DFT results

Formula; Space group; Method; Result
intermetallic Mn2Co3Zn; Cmmm; r2SCAN meta-GGA; "Mn-3d N(EF) per eV per Mn atom 0.53; Co-3d N(EF) per eV per Co atom 0.86; Zn-3d N(EF) per eV per Zn atom 0.034"
potassium indium uranium bromide K2InUBr6; C2/m; r2SCAN+U; "b-axis electron effective mass 0.75 m_0; electron effective mass me* at 8° from c 1.1 m_0; effective mass of conduction electrons along a direction inclined 8° to the reciprocal lattice vector a* 2.7 m_0"